DFT results

free pair of neutral phosphorus and strontium atoms, pair energy minus the sum of the isolated-atom energies, lowest state found; scalar-relativistic MP2 (remark: not checked against measurements); interaction energy (1.1 Å apart) 81.10 eV; interaction energy (1.2 Å apart) 53.59 eV; interaction energy (1.3 Å apart) 35.54 eV; interaction energy (1.4 Å apart) 23.80 eV; interaction energy (1.5 Å apart) 16.15 eV; interaction energy (1.6 Å apart) 11.09 eV
free pair of neutral oxygen and argon atoms, pair energy minus the sum of the isolated-atom energies, lowest state found; scalar-relativistic ωB97M-V (remark: not checked against measurements); interaction energy (2.4 Å apart) 0.176 eV; interaction energy (2.6 Å apart) 0.060 eV; interaction energy (2.8 Å apart) 0.012 eV
free pair of neutral krypton and cesium atoms, pair energy minus the sum of the isolated-atom energies, lowest state found; scalar-relativistic MP2 (remark: not checked against measurements); interaction energy (0.9 Å apart) 393.2 eV; interaction energy (1 Å apart) 266.1 eV; interaction energy (1.1 Å apart) 186.3 eV; interaction energy (1.2 Å apart) 132.6 eV; interaction energy (1.3 Å apart) 95.53 eV; interaction energy (1.4 Å apart) 69.58 eV
an isolated pair of neutral Y and Te atoms, lowest electronic state found, relative to the separate atoms; scalar-relativistic ωB97M-V (remark: not checked against measurements); interaction energy (0.8 Å apart) 608.6 eV; interaction energy (0.9 Å apart) 383.2 eV; interaction energy (1 Å apart) 252.4 eV; interaction energy (1.1 Å apart) 171.3 eV; interaction energy (1.2 Å apart) 117.8 eV; interaction energy (1.3 Å apart) 81.05 eV
free pair of neutral titanium and strontium atoms, pair energy minus the sum of the isolated-atom energies, lowest state found; scalar-relativistic r²SCAN (remark: not checked against measurements; r2SCAN's free Ti atom has a configuration that isn't the lowest in CCSD(T)); interaction energy (0.9 Å apart) 199.9 eV; interaction energy (1 Å apart) 129.1 eV; interaction energy (1.1 Å apart) 84.75 eV; interaction energy (1.2 Å apart) 55.84 eV; interaction energy (1.3 Å apart) 37.16 eV; interaction energy (1.4 Å apart) 24.77 eV
free pair of neutral lithium and palladium atoms, pair energy minus the sum of the isolated-atom energies, lowest state found; scalar-relativistic r²SCAN (remark: not checked against measurements); interaction energy (0.8 Å apart) 61.93 eV; interaction energy (0.9 Å apart) 37.56 eV; interaction energy (1 Å apart) 22.63 eV; interaction energy (1.1 Å apart) 13.54 eV; interaction energy (1.2 Å apart) 7.987 eV; interaction energy (1.3 Å apart) 4.548 eV
an isolated pair of neutral Se and Rh atoms, lowest electronic state found, relative to the separate atoms; scalar-relativistic r²SCAN (remark: not checked against measurements); interaction energy (0.7 Å apart) 715.7 eV; interaction energy (0.8 Å apart) 441.2 eV; interaction energy (0.9 Å apart) 276.5 eV; interaction energy (1 Å apart) 171.7 eV; interaction energy (1.1 Å apart) 104.9 eV; interaction energy (1.2 Å apart) 63.79 eV
free pair of neutral hydrogen and palladium atoms, pair energy minus the sum of the isolated-atom energies, lowest state found; scalar-relativistic Hartree-Fock (remark: not checked against measurements); interaction energy (1.2 Å apart) 0.200 eV; interaction energy (1.3 Å apart) -0.742 eV